Computed values

Formula; Space group; Functional; Remark; Result
ZrBa2F8; Pnma; r2SCAN meta-GGA; -; "elastic constant (C44) 32.9 GPa; elastic constant (C55) 23.9 GPa; elastic constant (C66) 25.6 GPa"
C11H20N2O3; P1; r2SCAN+rVV10; -; "elastic constant (C24) 0.6 GPa; elastic constant (C25) 0.4 GPa; elastic constant (C26) 1.1 GPa; elastic constant (C34) 2.2 GPa; elastic constant (C35) -0.2 GPa; elastic constant (C36) 0.7 GPa"
CuK2Br3; Pnma; r2SCAN+rVV10; -; "elastic constant (C44) 10.9 GPa; elastic constant (C55) 12.8 GPa; elastic constant (C66) 9.8 GPa"
MgSr2Ba5; Pmc21; r2SCAN meta-GGA; -; "elastic constant (C44) 8.4 GPa; elastic constant (C55) 7.0 GPa; elastic constant (C66) 8.4 GPa"
GaAuCu2; Pmmn; r2SCAN meta-GGA; -; "elastic constant (C44) 35.3 GPa; elastic constant (C55) 52.3 GPa; elastic constant (C66) 36.5 GPa"
ZnP2S6; C2/c; r2SCAN meta-GGA; -; "elastic constant (C11) 56.2 GPa; elastic constant (C12) 16.8 GPa; elastic constant (C13) 16.5 GPa; elastic constant (C22) 41.1 GPa; elastic constant (C23) 22.8 GPa; elastic constant (C33) 49.5 GPa"
Ba6Y2Co4O15; P2/c; r2SCAN+U; -; "elastic constant (C44) 43.8 GPa; elastic constant (C55) 44.2 GPa; elastic constant (C66) 43.0 GPa; elastic constant (C15) -0.3 GPa; elastic constant (C25) 2.9 GPa; elastic constant (C35) -0.8 GPa"
Y4Te3Se2S2; C2/m; r2SCAN+rVV10; -; elastic constant (C46) 12.6 GPa
SrCuSe2O6; C2/c; r2SCAN meta-GGA; -; "elastic constant (C11) 59.8 GPa; elastic constant (C12) 29.7 GPa; elastic constant (C13) 39.4 GPa; elastic constant (C22) 106 GPa; elastic constant (C23) 48.7 GPa; elastic constant (C33) 98.6 GPa"
titanite-type CaGe2O5; C2/c; r2SCAN meta-GGA; elastically unstable; "elastic constant (C11) 207 GPa; elastic constant (C12) 83.5 GPa; elastic constant (C13) 75.9 GPa; elastic constant (C22) 311 GPa; elastic constant (C23) 101 GPa; elastic constant (C33) 284 GPa"
AuSbF6; P-1; r2SCAN meta-GGA; -; "elastic constant (C44) 5.0 GPa; elastic constant (C55) 7.2 GPa; elastic constant (C66) 9.0 GPa; elastic constant (C14) 4.0 GPa; elastic constant (C15) -0.8 GPa; elastic constant (C16) -0.3 GPa"
kieserite-type NiSeO4·H2O; -; r2SCAN+U; -; "elastic constant (C11) 134 GPa; elastic constant (C12) 56.9 GPa; elastic constant (C13) 34.4 GPa; elastic constant (C22) 95.9 GPa; elastic constant (C23) 33.5 GPa; elastic constant (C33) 94.8 GPa"
GaRu4V3; Pmmm; r2SCAN meta-GGA; -; "elastic constant (C44) 116 GPa; elastic constant (C55) 121 GPa; elastic constant (C66) 116 GPa"
Ti4TaNb2; P-1; r2SCAN meta-GGA; -; "elastic constant (C45) -2.5 GPa; elastic constant (C46) 5.3 GPa; elastic constant (C56) 5.2 GPa"
ZnCd2Te3; Cc; r2SCAN+rVV10; -; elastic constant (C46) -6.2 GPa
AgCO2; P21/c; r2SCAN meta-GGA; -; elastic constant (C46) -1.1 GPa
AgAu8Zn2; C2/m; r2SCAN meta-GGA; -; "elastic constant (C44) 27.5 GPa; elastic constant (C55) 15.3 GPa; elastic constant (C66) 38.5 GPa; elastic constant (C15) -3.4 GPa; elastic constant (C25) 5.2 GPa; elastic constant (C35) 2.5 GPa"
Pd5Mg; C2/m; r2SCAN meta-GGA; -; "elastic constant (C44) 43.7 GPa; elastic constant (C55) 47.9 GPa; elastic constant (C66) 58.7 GPa; elastic constant (C15) 21.5 GPa; elastic constant (C25) -20.8 GPa; elastic constant (C35) 0.0 GPa"
ScGd3O6; R-3; r2SCAN meta-GGA; -; "elastic constant (C11) 252 GPa; elastic constant (C12) 95.9 GPa; elastic constant (C13) 117 GPa; elastic constant (C33) 192 GPa; elastic constant (C44) 58.5 GPa; elastic constant (C14) -3.1 GPa"
Y3K9Si12O32F2; P-1; r2SCAN meta-GGA; -; "elastic constant (C24) 12.3 GPa; elastic constant (C25) 1.2 GPa; elastic constant (C26) -6.6 GPa; elastic constant (C34) 10.0 GPa; elastic constant (C35) -7.6 GPa; elastic constant (C36) 2.1 GPa"
IrRuO4; I41md; r2SCAN meta-GGA; -; "elastic constant (C11) 531 GPa; elastic constant (C12) 64.2 GPa; elastic constant (C13) 197 GPa; elastic constant (C33) 607 GPa; elastic constant (C44) 119 GPa; elastic constant (C66) 31.0 GPa"
Bi2CaO4; C2/m; r2SCAN meta-GGA; -; "elastic constant (C11) 86.1 GPa; elastic constant (C12) 21.5 GPa; elastic constant (C13) 19.6 GPa; elastic constant (C22) 143 GPa; elastic constant (C23) 48.4 GPa; elastic constant (C33) 83.2 GPa"
C8H7NO6; P21/m; r2SCAN+rVV10; -; "elastic constant (C44) 2.2 GPa; elastic constant (C55) 31.8 GPa; elastic constant (C66) 2.2 GPa; elastic constant (C15) -11.7 GPa; elastic constant (C25) 1.4 GPa; elastic constant (C35) 4.0 GPa"
BaZnZr2N4; Cmcm; r2SCAN meta-GGA; -; "elastic constant (C11) 343 GPa; elastic constant (C12) 80.4 GPa; elastic constant (C13) 81.1 GPa; elastic constant (C22) 324 GPa; elastic constant (C23) 89.3 GPa; elastic constant (C33) 296 GPa"
Sc6AsSe2S3; C2/m; r2SCAN meta-GGA; -; "elastic constant (C11) 162 GPa; elastic constant (C12) 55.0 GPa; elastic constant (C13) 67.4 GPa; elastic constant (C22) 161 GPa; elastic constant (C23) 69.3 GPa; elastic constant (C33) 157 GPa"
NbRuPt2; P4/mmm; r2SCAN meta-GGA; -; "elastic constant (C11) 432 GPa; elastic constant (C12) 215 GPa; elastic constant (C13) 210 GPa; elastic constant (C33) 438 GPa; elastic constant (C44) 181 GPa; elastic constant (C66) 181 GPa"
NbZrCa2N4; P2/m; r2SCAN meta-GGA; -; "elastic constant (C44) 133 GPa; elastic constant (C55) 130 GPa; elastic constant (C66) 154 GPa; elastic constant (C15) -10.2 GPa; elastic constant (C25) 11.5 GPa; elastic constant (C35) -1.9 GPa"
rocksalt ThSe; -; r2SCAN+rVV10; -; "elastic constant (C11) 278 GPa; elastic constant (C12) 27.0 GPa; elastic constant (C44) 5.3 GPa"
Ti4Sb3; I-43d; r2SCAN meta-GGA; -; "elastic constant (C11) 210 GPa; elastic constant (C12) 58.8 GPa; elastic constant (C44) 55.4 GPa"
PrLiGe2; Pnma; r2SCAN meta-GGA; -; "elastic constant (C11) 72.6 GPa; elastic constant (C12) 40.6 GPa; elastic constant (C13) 32.6 GPa; elastic constant (C22) 151 GPa; elastic constant (C23) 37.0 GPa; elastic constant (C33) 129 GPa"
Ni2Au2Zn3; C2/m; r2SCAN meta-GGA; -; "elastic constant (C44) 64.6 GPa; elastic constant (C55) 38.9 GPa; elastic constant (C66) 62.6 GPa; elastic constant (C15) -22.7 GPa; elastic constant (C25) 2.8 GPa; elastic constant (C35) 6.0 GPa"
InHfRh2; I4/mmm; r2SCAN meta-GGA; -; "elastic constant (C11) 272 GPa; elastic constant (C12) 139 GPa; elastic constant (C13) 160 GPa; elastic constant (C33) 262 GPa; elastic constant (C44) 99.5 GPa; elastic constant (C66) 118 GPa"